Computed values

We ran DFT (LDA) on perovskite-type SrTiO3 in which magnesium replaces 1 of the strontium atoms in 4 formula units (stress-free, space group Pm, pseudocubic axes a ≤ b ≤ c, single domain at 0 K and fixed strain) (remark: the same calculation in r2SCAN+rVV10 missed its lab check; the cell is polar, so this may be a frozen ferroelectric's response; omits the quantum motion that keeps real SrTiO3 non-polar) and found that its mean static dielectric constant ε0 is 60.5, its static dielectric tensor component εaa is 58.4, its total (electronic + ionic) dielectric constant along b is 95.1 and its static k value in the c direction is 28.0.